SevenNet-0+D3(BJ) (machine-learned potential) predicts that Cd₅HgS₅Te (space group No. 156) has a formation energy from the elements of -0.5 eV atom⁻¹.
PET-MAD-S 1.6+D3(BJ) (machine-learned potential) gives C₆H₂F₄O₂ (space group No. 14) (+3% (010) biaxial strain) (remark: without LO-TO splitting) a highest phonon wavenumber at q = 0 (without LO–TO splitting) of 3459 cm⁻¹.
r²SCAN gives cobalt phosphoselenide (space group No. 198) (using the CoPS cell parameters) a Voigt–Reuss–Hill shear modulus of 152.0 GPa, an E_VRH of 372.4 GPa, an elastic stiffness coefficient c11 of 490.9 GPa, an elastic stiffness coefficient c12 of 93.58 GPa and an elastic stiffness coefficient c44 of 126.9 GPa.
rVV10 predicts that C5H5NO3 (space group Pnma) (at 1 GPa) has a wavenumber of the lowest-lying optical phonon at the Brillouin zone centre (negative if imaginary) of -44.01 cm⁻¹.